DFT results

the aqueous cleavage of the Si-N bond of Si(SiH3)(NH2)2-NHSiH3 (a cluster model of silicon-rich nitride) by HF, 3 further explicit waters, etchant at 1 mol/L, associative path
functional: r2SCAN-D4/SMD//B3LYP-D4
remark: this method missed its lab check; probably overstates the barrier, as another protonated group would leave first; ωB97M-V's Si-N barriers are far below those from measured etch rates
maximum Gibbs energy rise from the reactants or any minimum to a later transition state at 25 °C: 65.2 kJ/mol
log10 k (Eyring, per bond, k in s⁻¹, 25 °C, 1 M etchant): 1.4